1. bond-breaking step CH3CH(CH3)OH* → CH3C(CH3)OH* + hydrogen adatom on rhodium (111) with a preadsorbed CO density of 9.9 nm⁻², slab area 1.01 × 10⁻¹⁴ cm² per cell: harmonic transition-state theory on rev-vdW-DF2 (remark: this method missed its lab check on clean surfaces' barriers; the barrier may be too low, as DFT didn't follow the whole path; may be too fast, as any rise to the separated fragments isn't counted) log10 k_f(200 °C) in s⁻¹ 7.7, log10 k_f(300 °C) in s⁻¹ 8.7, log10 k_f(400 °C) in s⁻¹ 9.3
2. step in which adsorbed CH3C(CH)N and adsorbed O react to give adsorbed CH2C(CH)N and adsorbed OH on Mo(111): harmonic transition-state theory on RPBE//rev-vdW-DF2 lg(k_f/s⁻¹) at 200 °C, site-normalised, unit coverages 1.7, lg(k_f/s⁻¹) at 300 °C, site-normalised, unit coverages 3.5, lg(k_f/s⁻¹) at 400 °C, site-normalised, unit coverages 4.9, log10 of the reverse rate constant in s⁻¹ at 300 °C, per site at unit coverages 9.6
3. reaction Ru(PhEt)(chd)* + O* → Ru(cyclo[CH2CHCHCHCHCH])(PhEt)* + OH* on Ru(0001) precovered with 5.0 O per nm², 1.59 nm² cell, PhEt: ethylbenzene, chd: 1,3-cyclohexadiene: harmonic transition-state theory on r²SCAN+rVV10//rev-vdW-DF2 (remark: the same calculation in rev-vdW-DF2 missed its lab check on clean surfaces' barriers; may be too fast, as any rise to the separated fragments isn't counted) lg(k_f/s⁻¹) at 200 °C, site-normalised, unit coverages -8.6, lg(k_f/s⁻¹) at 300 °C, site-normalised, unit coverages -4.7, lg(k_f/s⁻¹) at 400 °C, site-normalised, unit coverages -2.0
4. fragmentation of adsorbed SiF2CH3 into CH3 and SiF2 adspecies on Si-terminated t-MoSi2(112): harmonic transition-state theory on RPBE//rev-vdW-DF2 (remark: only an estimate, as no saddle converged) log10 k_f(200 °C) in s⁻¹ -0.5, log10 k_f(300 °C) in s⁻¹ 1.6, log10 k_f(400 °C) in s⁻¹ 3.2, log10 of the reverse rate constant in s⁻¹ at 300 °C, per site at unit coverages 3.1
5. reaction Ti(C6H6)* → Ti* + C6H6* on Si-terminated C49-TiSi2(021) (axes a < c < b): harmonic transition-state theory on RPBE//rev-vdW-DF2 (remark: only an estimate, as no saddle converged) log10 k_f(200 °C) in s⁻¹ -4.2, log10 k_f(300 °C) in s⁻¹ -1.1, log10 k_f(400 °C) in s⁻¹ 1.2, log10 of the reverse rate constant in s⁻¹ at 300 °C, per site at unit coverages 8.9
6. the reaction Al(N(CH3)2)3* + TiF4* → Al(N(CH3)2)3F* + TiF3* on Al-terminated γ-TiAl(110): harmonic transition-state theory on rev-vdW-DF2 (remark: this method missed its lab check on barriers) lg(k_f/s⁻¹) at 200 °C, site-normalised, unit coverages 0.4, lg(k_f/s⁻¹) at 300 °C, site-normalised, unit coverages 2.7, lg(k_f/s⁻¹) at 400 °C, site-normalised, unit coverages 4.3, log10 of the reverse rate constant in s⁻¹ at 300 °C, per site at unit coverages 9.1
7. cyclo[C(CHCH)CHCHCHCH]_ad + O_ad → cyclo[C(CHC)CHCHCHCH]_ad + OH_ad on the (111) surface of Ir: harmonic transition-state theory on r²SCAN+rVV10//rev-vdW-DF2 (remark: the same calculation in rev-vdW-DF2 missed its lab check on barriers) lg(k_f/s⁻¹) at 200 °C, site-normalised, unit coverages -1.0, lg(k_f/s⁻¹) at 300 °C, site-normalised, unit coverages 1.5, lg(k_f/s⁻¹) at 400 °C, site-normalised, unit coverages 3.3, log10 of the reverse rate constant in s⁻¹ at 300 °C, per site at unit coverages 4.0
8. PH* dissociation to H* and P* on the Si-terminated CoSi2(111) surface: harmonic transition-state theory on RPBE//rev-vdW-DF2 log10 k_f(200 °C) in s⁻¹ 7.0, log10 k_f(300 °C) in s⁻¹ 8.1, log10 k_f(400 °C) in s⁻¹ 8.9, log10 of the reverse rate constant in s⁻¹ at 300 °C, per site at unit coverages 7.2
9. Ni(tmeda)Cl2* + Al(C2H5)2* → Ni(tmeda)Cl* + Al(C2H5)2Cl* on the Al/Ni-terminated NiAl(110) surface, tmeda: tetramethylethylenediamine: harmonic transition-state theory on optB88-vdW//rev-vdW-DF2 (remark: the same calculation in rev-vdW-DF2 missed its lab check on barriers; further bonds break past the saddle) lg(k_f/s⁻¹) at 200 °C, site-normalised, unit coverages 10.8, lg(k_f/s⁻¹) at 300 °C, site-normalised, unit coverages 11.0, lg(k_f/s⁻¹) at 400 °C, site-normalised, unit coverages 11.2, log10 of the reverse rate constant in s⁻¹ at 300 °C, per site at unit coverages 2.0
10. the reaction CH2CHC* → CHCHC* + H* on Ni/Si-terminated NiSi(111): harmonic transition-state theory on optB88-vdW//rev-vdW-DF2 (remark: the same calculation in rev-vdW-DF2 missed its lab check on barriers) log10 k_f(200 °C) in s⁻¹ 2.7, log10 k_f(300 °C) in s⁻¹ 4.5, log10 k_f(400 °C) in s⁻¹ 5.9, log10 of the reverse rate constant in s⁻¹ at 300 °C, per site at unit coverages 1.5
11. HCHO* → CH2* + O* on the Si-terminated NiSi2(111) surface: harmonic transition-state theory on r²SCAN+rVV10//rev-vdW-DF2 (remark: the same calculation in rev-vdW-DF2 missed its lab check on barriers) log10 k_f(200 °C) in s⁻¹ 2.9, log10 k_f(300 °C) in s⁻¹ 4.7, log10 k_f(400 °C) in s⁻¹ 6.1, log10 of the reverse rate constant in s⁻¹ at 300 °C, per site at unit coverages 4.7, log10 of the reactive sticking probability at 300 °C 0.0
12. Al(CH3)Cl* → Al(CH3)* + Cl* on the Al-terminated Al3Ti(110) surface: harmonic transition-state theory on optB88-vdW//rev-vdW-DF2 (remark: the same calculation in rev-vdW-DF2 missed its lab check on barriers) log10 k_f(200 °C) in s⁻¹ 10.3, log10 k_f(300 °C) in s⁻¹ 10.8, log10 k_f(400 °C) in s⁻¹ 11.1, log10 of the reverse rate constant in s⁻¹ at 300 °C, per site at unit coverages 12.5